Relaxed structures from a DFT study of Mg on Si's site at the perfect 60° dislocation in Si (Fd-3m)

They can include metastable forms and reference structures, such as a clean host or a free molecule. Learned potentials proposed many of the starting structures, and made any amorphous part.

The defect in the dipole's cell (MgSi575), relaxed in r2SCAN:
576
Lattice="18.2425 -18.9558 -1.0481 21.6862 18.9558 0.6063 0 0 15.3992" pbc="T T T"
Si 17.628 -2.763 -0.057
Si 23.829 -0.421 -0.133
Si 25.959 0.438 -0.086
Si 19.806 -16.204 -0.008
Si 15.386 -15.425 0.001
Si 22.094 -15.405 0.012
Si 15.478 -3.599 0.005
Si 22.101 -3.571 -0.022
Si 24.31 -2.761 -0.002
Si 15.61 -13.082 0.108
Si 22.263 -13.038 0.063
Si 17.822 -12.255 0.07
Si 24.538 -12.277 0.109
Si 17.875 -9.896 0.095
Si 24.585 -9.885 0.109
Si 20.088 -9.093 0.076
Si 13.494 -6.836 0.136
Si 20.04 -6.729 0.051
Si 26.838 -6.667 0.133
Si 15.636 -5.953 0.081
Si 22.252 -5.936 0.055
Si 29.096 -3.268 0.136
Si 11.297 -3.18 0.138
Si 13.528 -9.156 0.161
Si 26.841 -9.086 0.173
Si 29.077 -5.755 0.209
Si 11.328 -9.889 0.325
Si 31.517 -2.608 0.34
Si 10.894 -0.931 0.328
Si 9.124 -6.148 0.47
Si 38.788 -0.429 0.499
Si 32.255 -0.293 0.46
Si 34.508 0.413 0.513
Si 6.911 -6.794 0.59
Si 9.142 -3.861 0.579
Si 34.813 2.761 0.627
Si 4.989 -2.745 0.748
Si 30.709 3.828 0.839
Si 33.002 6.76 0.858
Si 5.432 -0.41 0.962
Si 7.708 0.311 1.034
Si 1.138 0.408 0.962
Si 30.789 6.113 0.976
Si 8.399 2.62 1.132
Si 28.591 9.853 1.12
Si 28.599 3.075 1.324
Si 10.848 3.289 1.347
Si 10.843 5.742 1.302
Si 26.454 6.764 1.304
Si 13.087 9.058 1.325
Si 26.403 9.093 1.291
Si 24.303 13.063 1.343
Si 29.068 0.816 1.367
Si 17.684 5.909 1.446
Si 24.296 5.924 1.418
Si 13.098 6.632 1.37
Si 19.896 6.705 1.446
Si 19.841 9.069 1.408
Si 15.344 9.861 1.381
Si 22.052 9.873 1.382
Si 22.097 12.233 1.395
Si 15.386 12.258 1.374
Si 17.662 13.019 1.413
Si 24.458 15.415 1.412
Si 15.637 2.724 1.507
Si 17.849 3.545 1.53
Si 17.828 15.389 1.455
Si 20.115 16.184 1.468
Si 22.285 2.734 1.591
Si 24.418 3.573 1.559
Si 13.98 -0.458 1.677
Si 16.12 0.386 1.674
Si 20.534 -0.423 1.751
Si 22.707 0.393 1.772
Si 16.461 -16.232 1.91
Si 18.715 -15.401 1.911
Si 18.752 -3.573 1.885
Si 14.377 -2.809 1.925
Si 20.936 -2.77 1.88
Si 27.152 -0.319 1.884
Si 18.912 -13.043 1.984
Si 14.566 -12.262 2.048
Si 21.154 -12.243 1.986
Si 21.209 -9.876 2.001
Si 16.787 -9.1 2.027
Si 23.448 -9.09 2.023
Si 16.732 -6.747 2.007
Si 23.412 -6.711 1.992
Si 18.916 -5.933 1.968
Si 25.647 -5.9 2.032
Si 12.364 -3.907 2.042
Si 25.541 -3.518 1.954
Si 27.778 -2.625 2.021
Si 14.604 -9.926 2.081
Si 27.972 -9.926 2.117
Si 30.223 -6.627 2.142
Si 12.432 -6.19 2.113
Si 32.512 -5.877 2.243
Si 10.23 -9.165 2.288
Si 32.638 -3.485 2.266
Si 34.987 -2.757 2.339
Si 31.223 0.685 2.338
Si 10.227 -6.865 2.355
Si 35.507 -0.427 2.429
Si 37.767 0.378 2.443
Si 5.864 -5.966 2.538
Si 8.125 -2.952 2.539
Si 5.938 -3.639 2.638
Si 33.937 3.618 2.632
Si 31.739 2.941 2.691
Si 34.047 5.945 2.75
Si 10.847 -0.895 2.774
Si 2.185 -0.4 2.888
Si 4.472 0.406 2.928
Si 8.568 -0.669 2.954
Si 4.943 2.743 2.985
Si 29.704 6.822 2.953
Si 29.692 9.126 3.017
Si 7.293 3.464 3.057
Si 7.415 5.854 3.092
Si 27.55 6.011 3.226
Si 9.707 6.595 3.202
Si 11.963 9.898 3.233
Si 25.315 9.917 3.209
Si 25.348 12.247 3.248
Si 12.161 2.625 3.33
Si 14.293 5.875 3.318
Si 23.195 6.725 3.337
Si 16.486 9.069 3.317
Si 23.139 9.078 3.302
Si 18.726 9.855 3.333
Si 18.773 12.225 3.336
Si 21.014 13.025 3.331
Si 14.415 3.493 3.401
Si 27.642 3.679 3.357
Si 21.012 5.912 3.381
Si 16.53 6.688 3.36
Si 21.188 15.386 3.383
Si 23.432 16.217 3.364
Si 12.694 0.305 3.505
Si 18.99 2.745 3.493
Si 25.545 2.789 3.484
Si 21.166 3.553 3.492
Si 17.224 -0.425 3.644
Si 19.387 0.397 3.648
Si 23.894 -0.407 3.731
Si 19.79 -16.197 3.833
Si 22.106 -3.564 3.825
Si 17.635 -2.769 3.801
Si 26.044 0.477 3.772
Si 15.463 -15.433 3.87
Si 22.081 -15.396 3.855
Si 22.26 -13.031 3.911
Si 17.833 -12.254 3.921
Si 17.882 -9.893 3.945
Si 20.094 -9.089 3.926
Si 20.044 -6.724 3.898
Si 15.638 -5.956 3.937
Si 22.257 -5.93 3.903
Si 15.488 -3.601 3.852
Si 11.222 -2.996 3.851
Si 24.321 -2.753 3.851
Si 15.624 -13.079 3.951
Si 24.537 -12.27 3.956
Si 24.586 -9.878 3.957
Si 13.54 -9.18 4.04
Si 26.845 -9.082 4.022
Si 13.51 -6.87 4.041
Si 26.837 -6.658 3.98
Si 29.091 -5.773 4.043
Si 29.081 -3.324 3.992
Si 11.335 -9.902 4.179
Si 31.515 -2.654 4.189
Si 32.111 -0.33 4.245
Si 9.136 -6.094 4.307
Si 34.432 0.4 4.333
Si 6.922 -6.753 4.432
Si 9.136 -3.796 4.404
Si 38.804 -0.43 4.357
Si 34.929 2.731 4.515
Si 5.013 -2.745 4.61
Si 30.793 3.786 4.697
Si 33.012 6.745 4.712
Si 5.53 -0.42 4.85
Si 1.128 0.415 4.808
Si 30.801 6.083 4.833
Si 7.876 0.29 4.97
Si 8.43 2.626 4.991
Si 28.598 9.894 4.964
Si 26.43 6.85 5.111
Si 26.397 9.162 5.116
Si 10.861 3.297 5.205
Si 10.848 5.746 5.156
Si 13.102 6.632 5.222
Si 13.09 9.056 5.176
Si 15.346 9.86 5.232
Si 22.055 9.873 5.237
Si 22.099 12.235 5.249
Si 15.39 12.254 5.223
Si 24.31 13.056 5.2
Si 28.728 2.967 5.301
Si 17.685 5.907 5.303
Si 24.302 5.942 5.261
Si 19.9 6.703 5.306
Si 19.842 9.069 5.263
Si 17.665 13.015 5.263
Si 17.835 15.383 5.305
Si 24.472 15.413 5.273
Si 20.117 16.183 5.317
Si 15.632 2.728 5.369
Si 22.31 2.751 5.427
Si 17.853 3.541 5.407
Si 24.452 3.59 5.394
Si 13.85 -0.498 5.502
Si 16.019 0.379 5.514
Si 20.546 -0.417 5.588
Si 22.706 0.405 5.598
Si 18.762 -3.571 5.739
Si 20.945 -2.764 5.73
Si 27.24 -0.331 5.73
Si 16.497 -16.236 5.788
Si 18.739 -15.404 5.78
Si 18.916 -13.044 5.84
Si 21.157 -12.243 5.841
Si 23.412 -6.709 5.842
Si 18.929 -5.93 5.82
Si 12.294 -3.731 5.806
Si 25.539 -3.515 5.809
Si 14.381 -2.807 5.763
Si 14.595 -12.271 5.902
Si 14.629 -9.946 5.94
Si 21.21 -9.874 5.854
Si 16.799 -9.093 5.878
Si 23.45 -9.089 5.875
Si 16.745 -6.739 5.858
Si 12.388 -6.056 5.929
Si 25.649 -5.898 5.885
Si 27.788 -2.649 5.874
Si 27.972 -9.921 5.967
Si 30.228 -6.62 5.997
Si 10.242 -9.135 6.126
Si 32.519 -5.88 6.096
Si 32.642 -3.492 6.123
Si 10.222 -6.834 6.194
Si 34.988 -2.763 6.186
Si 31.38 0.646 6.227
Si 35.478 -0.428 6.252
Si 37.757 0.38 6.283
Si 5.88 -5.946 6.391
Si 8.187 -2.945 6.412
Si 29.099 0.879 6.402
Si 5.982 -3.619 6.501
Si 31.845 2.935 6.53
Si 34.022 3.629 6.483
Si 34.077 5.954 6.601
Si 2.163 -0.396 6.722
Si 4.431 0.416 6.74
Si 4.933 2.749 6.824
Si 29.715 6.862 6.782
Si 8.77 -0.721 6.91
Si 7.288 3.478 6.895
Si 7.412 5.864 6.937
Si 29.704 9.161 6.854
Si 27.515 6.183 7.036
Si 27.587 3.904 7.087
Si 9.705 6.601 7.05
Si 11.963 9.901 7.081
Si 25.333 9.911 7.078
Si 25.365 12.248 7.108
Si 12.158 2.595 7.188
Si 14.289 5.868 7.171
Si 21.036 5.912 7.239
Si 16.524 6.687 7.211
Si 23.219 6.727 7.196
Si 16.482 9.068 7.168
Si 23.152 9.082 7.158
Si 18.721 9.857 7.185
Si 18.769 12.226 7.189
Si 21.01 13.025 7.182
Si 21.18 15.386 7.234
Si 23.418 16.219 7.208
Si 25.591 2.797 7.313
Si 14.401 3.484 7.255
Si 12.758 0.282 7.43
Si 19.05 2.754 7.359
Si 21.253 3.557 7.371
Si 17.231 -0.412 7.465
Si 19.41 0.403 7.487
Si 17.632 -2.756 7.644
Si 23.835 -0.402 7.556
Si 25.974 0.443 7.566
Si 19.805 -16.203 7.7
Si 15.473 -15.435 7.742
Si 22.094 -15.404 7.716
Si 15.482 -3.59 7.706
Si 22.109 -3.559 7.677
Si 24.319 -2.741 7.701
Si 15.629 -13.083 7.815
Si 22.265 -13.035 7.765
Si 17.835 -12.251 7.776
Si 24.541 -12.273 7.811
Si 17.884 -9.891 7.798
Si 24.589 -9.877 7.81
Si 20.096 -9.085 7.779
Si 13.502 -6.824 7.835
Si 20.047 -6.721 7.752
Si 26.841 -6.652 7.833
Si 15.644 -5.944 7.782
Si 22.259 -5.925 7.755
Si 11.3 -3.171 7.838
Si 13.544 -9.142 7.858
Si 26.847 -9.078 7.874
Si 29.095 -5.764 7.899
Si 29.096 -3.31 7.85
Si 11.345 -9.867 8.02
Si 31.538 -2.644 8.047
Si 10.894 -0.923 8.028
Si 32.231 -0.338 8.144
Si 9.13 -6.132 8.169
Si 38.79 -0.427 8.213
Si 34.503 0.391 8.209
Si 6.912 -6.761 8.286
Si 9.145 -3.848 8.279
Si 4.989 -2.745 8.447
Si 34.941 2.728 8.387
Si 30.842 3.855 8.456
Si 33.031 6.784 8.545
Si 5.431 -0.41 8.661
Si 7.707 0.31 8.733
Si 1.14 0.408 8.67
Si 30.821 6.141 8.661
Si 29.056 0.938 8.85
Si 8.394 2.62 8.829
Si 28.598 9.895 8.81
Si 28.701 3.203 8.96
Si 10.842 3.289 9.045
Si 10.841 5.742 9.001
Si 26.46 6.833 9.016
Si 13.087 9.058 9.026
Si 26.409 9.148 9
Si 24.305 13.061 9.046
Si 17.688 5.913 9.149
Si 24.331 5.937 9.125
Si 13.096 6.632 9.07
Si 19.842 9.071 9.11
Si 15.344 9.86 9.085
Si 22.053 9.876 9.085
Si 22.097 12.235 9.096
Si 15.388 12.255 9.082
Si 17.663 13.018 9.118
Si 24.458 15.415 9.113
Si 15.638 2.728 9.211
Si 17.851 3.548 9.24
Si 19.901 6.708 9.15
Si 17.828 15.387 9.164
Si 20.115 16.185 9.173
Si 22.443 2.766 9.326
Si 24.637 3.602 9.306
Si 13.981 -0.451 9.38
Si 16.121 0.391 9.379
Si 20.567 -0.4 9.457
Si 27.218 -0.283 9.503
Si 22.755 0.413 9.483
Si 18.735 -15.401 9.638
Si 18.762 -3.56 9.585
Si 14.382 -2.8 9.626
Si 20.948 -2.752 9.579
Si 16.491 -16.238 9.659
Si 18.918 -13.041 9.692
Si 14.572 -12.257 9.747
Si 21.159 -12.239 9.691
Si 21.214 -9.87 9.704
Si 16.791 -9.094 9.728
Si 23.454 -9.08 9.725
Si 16.738 -6.74 9.708
Si 23.421 -6.698 9.692
Si 18.923 -5.922 9.668
Si 25.656 -5.882 9.736
Si 12.37 -3.894 9.742
Si 25.551 -3.493 9.656
Si 27.794 -2.606 9.715
Si 14.606 -9.921 9.782
Si 27.971 -9.925 9.818
Si 12.444 -6.174 9.812
Si 30.223 -6.62 9.853
Si 10.252 -9.129 9.981
Si 32.513 -5.878 9.954
Si 32.628 -3.488 9.992
Si 34.978 -2.761 10.049
Si 31.175 0.712 9.955
Si 10.24 -6.836 10.055
Si 35.481 -0.428 10.142
Si 5.864 -5.96 10.243
Si 8.125 -2.949 10.241
Si 37.753 0.378 10.154
Si 5.938 -3.634 10.341
Si 31.759 2.947 10.332
Si 33.959 3.628 10.324
Si 34.052 5.952 10.441
Si 10.846 -0.893 10.474
Si 2.187 -0.402 10.593
Si 4.475 0.404 10.631
Si 29.741 6.92 10.622
Si 8.567 -0.667 10.654
Si 4.944 2.742 10.688
Si 29.712 9.204 10.707
Si 7.293 3.463 10.757
Si 7.415 5.854 10.792
Si 27.597 6.123 10.925
Si 9.706 6.595 10.902
Si 11.96 9.9 10.932
Si 25.318 9.925 10.928
Si 12.155 2.625 11.027
Si 14.291 5.876 11.017
Si 23.209 6.723 11.041
Si 16.484 9.071 11.019
Si 23.144 9.078 11.002
Si 18.724 9.857 11.034
Si 18.772 12.226 11.04
Si 25.348 12.253 10.957
Si 21.014 13.026 11.033
Si 14.405 3.494 11.097
Si 28.075 3.855 11.092
Si 21.025 5.913 11.081
Si 16.527 6.69 11.059
Si 21.188 15.386 11.087
Si 23.433 16.216 11.067
Si 12.691 0.306 11.206
Si 19.023 2.747 11.182
Si 21.214 3.556 11.179
Si 17.232 -0.423 11.344
Si 19.399 0.4 11.347
Si 25.894 2.873 11.283
Si 23.978 -0.357 11.433
Si 19.805 -16.2 11.549
Si 22.122 -3.536 11.522
Si 17.636 -2.768 11.501
Si 26.169 0.525 11.452
Si 15.426 -15.429 11.59
Si 22.091 -15.397 11.563
Si 22.263 -13.032 11.613
Si 17.828 -12.251 11.624
Si 17.883 -9.889 11.646
Si 20.097 -9.081 11.626
Si 20.053 -6.712 11.597
Si 15.633 -5.963 11.638
Si 22.269 -5.911 11.603
Si 15.487 -3.604 11.551
Si 11.221 -2.994 11.553
Si 24.342 -2.721 11.551
Si 15.615 -13.077 11.655
Si 24.539 -12.27 11.657
Si 24.587 -9.878 11.658
Si 13.521 -9.197 11.738
Si 26.844 -9.082 11.723
Si 13.502 -6.881 11.74
Si 26.834 -6.658 11.684
Si 29.07 -3.315 11.695
Si 29.082 -5.765 11.753
Si 11.308 -9.922 11.873
Si 31.486 -2.629 11.898
Si 32.023 -0.286 11.929
Si 9.137 -6.091 12.01
Si 34.369 0.418 12.026
Si 6.922 -6.748 12.138
Si 9.136 -3.794 12.106
Si 38.798 -0.433 12.061
Si 30.456 3.795 12.108
Si 34.87 2.743 12.235
Si 5.014 -2.748 12.315
Si 32.98 6.716 12.398
Si 1.127 0.414 12.51
Si 30.747 6.074 12.505
Si 5.534 -0.423 12.553
Si 7.878 0.289 12.672
Si 8.431 2.625 12.691
Si 28.601 9.901 12.671
Si 26.452 6.836 12.845
Si 26.406 9.152 12.83
Si 10.859 3.297 12.904
Si 10.848 5.746 12.855
Si 13.1 6.635 12.92
Si 13.087 9.06 12.877
Si 15.343 9.861 12.935
Si 22.053 9.873 12.934
Si 22.1 12.234 12.948
Si 15.386 12.255 12.934
Si 24.31 13.058 12.907
Si 17.682 5.906 12.997
Si 24.318 5.938 12.962
Si 19.897 6.703 12.999
Si 19.841 9.068 12.96
Si 17.662 13.015 12.967
Si 17.829 15.382 13.012
Si 24.474 15.413 12.976
Si 20.113 16.181 13.02
Si 15.625 2.724 13.054
Si 22.367 2.755 13.1
Si 17.845 3.538 13.082
Si 24.533 3.587 13.09
Si 13.847 -0.504 13.199
Si 16.015 0.375 13.208
Si 20.571 -0.411 13.28
Si 22.74 0.411 13.294
Mg 28.732 2.036 13.292
Si 18.765 -3.571 13.437
Si 20.949 -2.761 13.429
Si 16.477 -16.234 13.49
Si 18.726 -15.405 13.481
Si 18.911 -13.046 13.539
Si 21.152 -12.246 13.54
Si 23.406 -6.718 13.542
Si 18.927 -5.931 13.518
Si 12.289 -3.741 13.505
Si 25.521 -3.541 13.501
Si 14.377 -2.814 13.462
Si 27.242 -0.33 13.484
Si 14.562 -12.284 13.597
Si 14.61 -9.956 13.639
Si 21.205 -9.879 13.552
Si 16.786 -9.101 13.576
Si 23.444 -9.096 13.574
Si 16.741 -6.744 13.557
Si 12.38 -6.069 13.63
Si 25.638 -5.917 13.59
Si 27.756 -2.661 13.568
Si 27.972 -9.921 13.668
Si 30.216 -6.614 13.709
Si 10.225 -9.159 13.828
Si 32.505 -5.865 13.797
Si 32.627 -3.469 13.826
Si 10.214 -6.853 13.894
Si 34.976 -2.751 13.885
Si 35.447 -0.414 13.939
Si 31.308 0.671 13.946
Si 37.736 0.383 13.976
Si 5.881 -5.955 14.1
Si 8.186 -2.948 14.115
Si 31.487 2.995 14.137
Si 33.778 3.636 14.117
Si 5.982 -3.625 14.206
Si 34.031 5.944 14.298
Si 2.166 -0.398 14.42
Si 4.435 0.416 14.44
Si 4.944 2.747 14.528
Si 29.684 6.817 14.486
Si 8.77 -0.724 14.613
Si 7.295 3.478 14.597
Si 7.415 5.864 14.637
Si 29.689 9.124 14.554
Si 29.322 -0.226 14.656
Si 27.519 6.037 14.739
Si 27.573 3.732 14.785
Si 9.707 6.602 14.75
Si 11.961 9.907 14.781
Si 25.333 9.902 14.783
Si 25.365 12.241 14.811
Si 12.158 2.592 14.885
Si 14.402 3.482 14.948
Si 14.287 5.867 14.868
Si 21.026 5.91 14.929
Si 16.523 6.685 14.907
Si 23.21 6.726 14.887
Si 16.481 9.065 14.867
Si 23.148 9.079 14.851
Si 18.72 9.854 14.883
Si 18.77 12.222 14.888
Si 21.009 13.022 14.88
Si 21.181 15.382 14.933
Si 23.418 16.22 14.908
Si 19.024 2.747 15.024
Si 21.216 3.551 15.017
Si 12.757 0.277 15.128
Si 25.528 2.784 15.072
Si 17.227 -0.419 15.155
Si 19.406 0.397 15.172
